MACE-MPA-0 (machine-learned potential) run on SrMo3W3S8 (#1) finished: SrMo6S8–SrW6S8 mixing energy (R-3 endmembers as reference) = -15.61 meV/atom